DFT results

Task: estimate the r²SCAN result for the Ti-V-Co compound Ti2VCo3 (P4/mmm, no. 123).
Answer: imaginary dielectric function ε2 (interband only) at 3 eV 33 and imaginary dielectric function ε2 (interband only) at 5 eV 9.4

Q: What does r²SCAN give for the La-Rh-Al compound LaRh2Al9 (P6/mmm, no. 191)?
A: The imaginary dielectric function ε2 (interband only) at 3 eV is 17 and the imaginary dielectric function ε2 (interband only) at 5 eV is 6.6.

Task: estimate the r²SCAN result for the Sr-Pd-Cd compound SrPdCd2 (Cmcm, no. 63).
Answer: imaginary dielectric function ε2 (interband only) at 0.5 eV 46, imaginary dielectric function ε2 (interband only) at 0.75 eV 40, imaginary dielectric function ε2 (interband only) at 1 eV 39, imaginary dielectric function ε2 (interband only) at 1.25 eV 32, imaginary dielectric function ε2 (interband only) at 1.5 eV 20 and imaginary dielectric function ε2 (interband only) at 2 eV 11

Task: estimate the r²SCAN result for the Mg-Cu compound Mg5Cu3 (P4/mmm, no. 123).
Answer: imaginary dielectric function ε2 (interband only) at 3 eV 5.1 and imaginary dielectric function ε2 (interband only) at 5 eV 2.2

Task: estimate the r²SCAN result for the Ba-Sr-Mg-Al compound BaSrMgAl (F-43m, no. 216).
Answer: imaginary dielectric function ε2 (interband only) at 3 eV 4.3 and imaginary dielectric function ε2 (interband only) at 5 eV 2.4

Q: What does r²SCAN give for CuPd2Te4 (C2/m)?
A: The imaginary dielectric function ε2 (interband only) at 0.5 eV is 92, the imaginary dielectric function ε2 (interband only) at 0.75 eV is 49, the imaginary dielectric function ε2 (interband only) at 1 eV is 47, the imaginary dielectric function ε2 (interband only) at 1.25 eV is 42, the imaginary dielectric function ε2 (interband only) at 1.5 eV is 29 and the imaginary dielectric function ε2 (interband only) at 2 eV is 11.

Task: estimate the r²SCAN result for YCoP (yttrium cobalt phosphide) (P6_3/mmc, no. 194).
Answer: imaginary dielectric function ε2 (interband only) at 3 eV 4.2 and imaginary dielectric function ε2 (interband only) at 5 eV 8.8

Task: estimate the r²SCAN result for the Ta-W compound TaW7 (Im-3m, no. 229).
Answer: imaginary dielectric function ε2 (interband only) at 3 eV 20 and imaginary dielectric function ε2 (interband only) at 5 eV 20

Q: What does r²SCAN give for Y4Ga5Si2 (P2/m)?
A: The imaginary dielectric function ε2 (interband only) at 0.5 eV is 57, the imaginary dielectric function ε2 (interband only) at 0.75 eV is 42, the imaginary dielectric function ε2 (interband only) at 1 eV is 31, the imaginary dielectric function ε2 (interband only) at 1.25 eV is 24, the imaginary dielectric function ε2 (interband only) at 1.5 eV is 16 and the imaginary dielectric function ε2 (interband only) at 2 eV is 18.

Task: estimate the r²SCAN result for the Ca-Ga compound CaGa4 (C2/m, no. 12).
Answer: imaginary dielectric function ε2 (interband only) at 3 eV 23 and imaginary dielectric function ε2 (interband only) at 5 eV 5.5

Q: What does r²SCAN give for ordered VW0.5Mo0.5 (P4/mmm, no. 123)?
A: The imaginary dielectric function ε2 (interband only) at 0.5 eV is 45, the imaginary dielectric function ε2 (interband only) at 0.75 eV is 31, the imaginary dielectric function ε2 (interband only) at 1 eV is 28, the imaginary dielectric function ε2 (interband only) at 1.25 eV is 26, the imaginary dielectric function ε2 (interband only) at 1.5 eV is 27 and the imaginary dielectric function ε2 (interband only) at 2 eV is 26.

Task: estimate the r²SCAN result for the Tm-In compound Tm5In3 (P6_3/mcm, no. 193).
Answer: imaginary dielectric function ε2 (interband only) at 3 eV 7.1 and imaginary dielectric function ε2 (interband only) at 5 eV 9.5

Q: What does r²SCAN give for the Sc-Ir-Zn-Ga compound ScIr4ZnGa2 (P4/mmm, no. 123)?
A: The imaginary dielectric function ε2 (interband only) at 3 eV is 15 and the imaginary dielectric function ε2 (interband only) at 5 eV is 11.

Q: What does r2SCAN+rVV10 give for Y4CTe3 (Cmmm, no. 65)?
A: The imaginary dielectric function ε2 (interband only) at 3 eV is 5.1 and the imaginary dielectric function ε2 (interband only) at 5 eV is 11.

Q: What does r²SCAN give for the Ba-Mg-Pb compound BaMg3Pb2 (C2/m, no. 12)?
A: The imaginary dielectric function ε2 (interband only) at 0.5 eV is 20, the imaginary dielectric function ε2 (interband only) at 0.75 eV is 23, the imaginary dielectric function ε2 (interband only) at 1 eV is 25, the imaginary dielectric function ε2 (interband only) at 1.25 eV is 23, the imaginary dielectric function ε2 (interband only) at 1.5 eV is 27 and the imaginary dielectric function ε2 (interband only) at 2 eV is 26.

Q: What does r²SCAN give for Y2Rh5CuB2 (P4/mbm)?
A: The imaginary dielectric function ε2 (interband only) at 0.5 eV is 43, the imaginary dielectric function ε2 (interband only) at 0.75 eV is 34, the imaginary dielectric function ε2 (interband only) at 1 eV is 20, the imaginary dielectric function ε2 (interband only) at 1.25 eV is 20, the imaginary dielectric function ε2 (interband only) at 1.5 eV is 34 and the imaginary dielectric function ε2 (interband only) at 2 eV is 21.

Q: What does r²SCAN give for CaPdAu4 (F-43m)?
A: The imaginary dielectric function ε2 (interband only) at 0.5 eV is 0.12, the imaginary dielectric function ε2 (interband only) at 0.75 eV is 17, the imaginary dielectric function ε2 (interband only) at 1 eV is 77, the imaginary dielectric function ε2 (interband only) at 1.25 eV is 53, the imaginary dielectric function ε2 (interband only) at 1.5 eV is 28 and the imaginary dielectric function ε2 (interband only) at 2 eV is 13.

Task: estimate the r²SCAN result for the Ca-Ag-Zn compound CaAg2Zn (Pnma, no. 62).
Answer: imaginary dielectric function ε2 (interband only) at 3 eV 5.0 and imaginary dielectric function ε2 (interband only) at 5 eV 3.9

Q: What does r²SCAN give for the Ir-In compound IrIn (C2/m, no. 12)?
A: The imaginary dielectric function ε2 (interband only) at 0.5 eV is 71, the imaginary dielectric function ε2 (interband only) at 0.75 eV is 44, the imaginary dielectric function ε2 (interband only) at 1 eV is 35, the imaginary dielectric function ε2 (interband only) at 1.25 eV is 24, the imaginary dielectric function ε2 (interband only) at 1.5 eV is 22 and the imaginary dielectric function ε2 (interband only) at 2 eV is 18.

Task: estimate the r²SCAN result for antiperovskite InLu3N.
Answer: imaginary dielectric function ε2 (interband only) at 3 eV 18 and imaginary dielectric function ε2 (interband only) at 5 eV 8.3

Task: estimate the r²SCAN result for LaMgPtZn2 (Imm2).
Answer: imaginary dielectric function ε2 (interband only) at 3 eV 9.1 and imaginary dielectric function ε2 (interband only) at 5 eV 5.3

Q: What does r2SCAN+rVV10 give for La8As3PTe4 (R-3m, no. 166)?
A: The imaginary dielectric function ε2 (interband only) at 0.5 eV is 7.5, the imaginary dielectric function ε2 (interband only) at 0.75 eV is 12, the imaginary dielectric function ε2 (interband only) at 1 eV is 4.7, the imaginary dielectric function ε2 (interband only) at 1.25 eV is 2.0, the imaginary dielectric function ε2 (interband only) at 1.5 eV is 1.1 and the imaginary dielectric function ε2 (interband only) at 2 eV is 1.6.

Task: estimate the r²SCAN result for SnGaPdIrSr (P4/nmm, no. 129).
Answer: imaginary dielectric function ε2 (interband only) at 0.5 eV 71, imaginary dielectric function ε2 (interband only) at 0.75 eV 37, imaginary dielectric function ε2 (interband only) at 1 eV 31, imaginary dielectric function ε2 (interband only) at 1.25 eV 25, imaginary dielectric function ε2 (interband only) at 1.5 eV 20 and imaginary dielectric function ε2 (interband only) at 2 eV 13

Q: What does r2SCAN+rVV10 give for La4As2Cl3 (P-3m1, no. 164)?
A: The imaginary dielectric function ε2 (interband only) at 0.5 eV is 18, the imaginary dielectric function ε2 (interband only) at 0.75 eV is 29, the imaginary dielectric function ε2 (interband only) at 1 eV is 16, the imaginary dielectric function ε2 (interband only) at 1.25 eV is 5.3, the imaginary dielectric function ε2 (interband only) at 1.5 eV is 1.8 and the imaginary dielectric function ε2 (interband only) at 2 eV is 1.4.

Task: estimate the r2SCAN+rVV10 result for Bi2SbTe3 (P-3m1, no. 164).
Answer: imaginary dielectric function ε2 (interband only) at 0.5 eV 15, imaginary dielectric function ε2 (interband only) at 0.75 eV 13, imaginary dielectric function ε2 (interband only) at 1 eV 15, imaginary dielectric function ε2 (interband only) at 1.25 eV 21, imaginary dielectric function ε2 (interband only) at 1.5 eV 32 and imaginary dielectric function ε2 (interband only) at 2 eV 59

Q: What does r²SCAN give for the Mg-Pd-Ag compound MgPd6Ag2 (P4_2/mnm, no. 136)?
A: The imaginary dielectric function ε2 (interband only) at 0.5 eV is 88, the imaginary dielectric function ε2 (interband only) at 0.75 eV is 52, the imaginary dielectric function ε2 (interband only) at 1 eV is 34, the imaginary dielectric function ε2 (interband only) at 1.25 eV is 26, the imaginary dielectric function ε2 (interband only) at 1.5 eV is 23 and the imaginary dielectric function ε2 (interband only) at 2 eV is 16.

Q: What does r²SCAN give for the Mg-Pt-Sn compound Mg3Pt2Sn (Pmc2_1, no. 26)?
A: The imaginary dielectric function ε2 (interband only) at 0.5 eV is 95, the imaginary dielectric function ε2 (interband only) at 0.75 eV is 71, the imaginary dielectric function ε2 (interband only) at 1 eV is 54, the imaginary dielectric function ε2 (interband only) at 1.25 eV is 38, the imaginary dielectric function ε2 (interband only) at 1.5 eV is 31 and the imaginary dielectric function ε2 (interband only) at 2 eV is 15.

Q: What does r²SCAN give for ScNiAlN (P4/nmm)?
A: The imaginary dielectric function ε2 (interband only) at 3 eV is 7.9 and the imaginary dielectric function ε2 (interband only) at 5 eV is 7.1.

Task: estimate the r²SCAN result for Sr2TaIr4Ge3 (strontium tantalum iridium germanide) (P-4m2, no. 115).
Answer: imaginary dielectric function ε2 (interband only) at 0.5 eV 31, imaginary dielectric function ε2 (interband only) at 0.75 eV 27, imaginary dielectric function ε2 (interband only) at 1 eV 22, imaginary dielectric function ε2 (interband only) at 1.25 eV 22, imaginary dielectric function ε2 (interband only) at 1.5 eV 24 and imaginary dielectric function ε2 (interband only) at 2 eV 15

Task: estimate the r²SCAN result for the Ti-Nb compound TiNb11 (Cmmm, no. 65).
Answer: imaginary dielectric function ε2 (interband only) at 3 eV 18 and imaginary dielectric function ε2 (interband only) at 5 eV 17

Task: estimate the r²SCAN result for Li3DySb2 (lithium dysprosium antimonide) (P-3m1, no. 164).
Answer: imaginary dielectric function ε2 (interband only) at 0.5 eV 0.08, imaginary dielectric function ε2 (interband only) at 0.75 eV 0.01, imaginary dielectric function ε2 (interband only) at 1 eV 0.01, imaginary dielectric function ε2 (interband only) at 1.25 eV 4.7, imaginary dielectric function ε2 (interband only) at 1.5 eV 6.7 and imaginary dielectric function ε2 (interband only) at 2 eV 16

Task: estimate the r²SCAN result for CaPt2AlGe (P4/nmm).
Answer: imaginary dielectric function ε2 (interband only) at 3 eV 6.4 and imaginary dielectric function ε2 (interband only) at 5 eV 6.8